According to r2SCAN+D4, GeH3Br (space group Cmc21) has a formation energy of -0.13 eV per atom.